Computed values

When HCHO* on Al/Cu-terminated θ-CuAl2(101) is calculated with r²SCAN+rVV10//rev-vdW-DF2 (remark: the same calculation in rev-vdW-DF2 missed its lab check on binding energies), the harmonic free energy of adsorption at 10 Pa (200 °C) is -0.49 eV, the harmonic free energy of adsorption at 10 Pa (300 °C) is -0.23 eV and the harmonic free energy of adsorption at 10 Pa (400 °C) is 0.03 eV.
When CH2CHCCH adsorbed on Rh(100) is calculated with RPBE//rev-vdW-DF2 (remark: the same calculation in rev-vdW-DF2 missed its lab check on binding energies), the harmonic free energy of adsorption at 10 Pa (200 °C) is -1.32 eV, the harmonic free energy of adsorption at 10 Pa (300 °C) is -1.02 eV and the harmonic free energy of adsorption at 10 Pa (400 °C) is -0.72 eV.
When CH3C(O)CHCCH2(ads) on RuAl(110) with Al/Ru termination is calculated with RPBE//rev-vdW-DF2 (remark: the same calculation in rev-vdW-DF2 missed its lab check on binding energies), the harmonic free energy of adsorption at 10 Pa (200 °C) is -0.22 eV, the harmonic free energy of adsorption at 10 Pa (300 °C) is 0.10 eV and the harmonic free energy of adsorption at 10 Pa (400 °C) is 0.41 eV.